Calculated properties

α-cristobalite SiO<sub>2</sub>(101) surface with 4.9 single silanol groups per nm², O atom (in C10H25HfN2O; bonded to C and Hf; accepting an H bond from O) of the adsorbed product of the step O-Hf(NEtMe)3* + tBuOH → O-Hf(NEtMe)2(OtBu)* + HNEtMe (earlier: Hf(NEtMe)4 binds at O-H and loses NEtMe as HNEtMe), surface coverage 0.61 nm⁻² | r2SCAN on r2SCAN+rVV10 geometries (remark: the product may have lower forms) | Bader charge of O (ground state) -1.22 e | Bader charge of O (with the core hole, counting its charge) -0.72 e | adsorbate's gain of Bader electrons with the core hole (which overstates the charge transfer) 0.13
a-InGaZnO<sub>4</sub> obtained at a quenching rate of 3 K ps⁻¹, Ga atom (bonded to 4 O; 3.49 Å from the defect) at interstitial H (charge -1; as a hydroxyl; nearest metals In at 2.5 Å, Zn at 2.6 Å, In at 2.6 Å, Ga at 2.8 Å and Zn at 2.8 Å) | LAK on r2SCAN geometries (remark: such values missed their lab check; a learned potential made the glass; it may ionize in a larger cell; metals trap two of the electrons, and in HSE06 such forms are almost never as stable as charge +1) | quadrupole coupling C_Q of ⁷¹Ga 14.6 MHz